DFT results

Ba-Ta co-doped m-ZrO2 (P21/c), 3.12 cat% Ba and 6.25 cat% Ta, stress-free, one quasi-random Zr29Ta2BaO64 cell
functional: r²SCAN+rVV10
average AIM (Bader) charge of Ta: 3.04 e
average AIM (Bader) charge of Zr: 2.68 e
average AIM (Bader) charge of Ba: 1.54 e
average AIM (Bader) charge of O: -1.33 e

a random bcc W0.25Ta0.75 alloy
functional: DFT (r2SCAN)
mean Bader partial charge of Ta: 0.23 e
mean Bader partial charge of W: -0.69 e

antipolar orthorhombic (Pbca) HfO2 with Ta on 6.25% of the cation sites and N on 3.12% of the anion sites, stress-free, one quasi-random Hf30Ta2O62N2 cell
functional: r²SCAN+rVV10
average AIM (Bader) charge of Ta: 2.96 e
average AIM (Bader) charge of Hf: 2.73 e
average AIM (Bader) charge of N: -1.66 e
average AIM (Bader) charge of O: -1.36 e

HfO2:Ta,N (antipolar Pbca, Ta = 3.12% of cations, N = 1.56% of anions), stress-free, one quasi-random Hf31TaO63N cell
functional: r²SCAN+rVV10
average AIM (Bader) charge of Ta: 2.96 e
average AIM (Bader) charge of Hf: 2.73 e
average AIM (Bader) charge of N: -1.66 e
average AIM (Bader) charge of O: -1.36 e